Calculated properties

r2SCAN+SOC gives Ta8Ga in I4/mmm an enthalpy of formation of -0.06 eV/atom.